First-principles data

| Compound | Symmetry | Case | Functional | Remark | Atomic volume [Å^3/atom] |
|---|---|---|---|---|---|
| Fe3N2 | R-3c | spins 120° order | DFT (LDA) | doubtful | 8.2 |
| LaMoSbO₆ | P312, No. 149 | - | PBE0 | - | 14.5 |
| MnSn₆ | Cmcm, No. 63 | - | MACE-MPA-0 (machine-learned potential) | - | 25.8 |
| PtLi7 | Fm-3m | - | DFT (r2SCAN) | - | 15.5 |